β-SiC, Mo-on-Si substitution (MoSi), neutral charge state, spin moment 2 μ_B, defect density 1×10²⁰ cm⁻³ by r2SCAN + T-matrix and Boltzmann transport (remark: this method missed its lab check; leaves out scattering by the defect's spin or reorientation; may not be converged in the phonon mesh) → lattice thermal conductivity at room temperature with a boundary scattering length of 20 nm 30.7 W/(m·K), lattice thermal conductivity at room temperature with a boundary scattering length of 100 nm 68.0 W/(m·K), lattice thermal conductivity at room temperature with a boundary scattering length of 1000 nm 110 W/(m·K)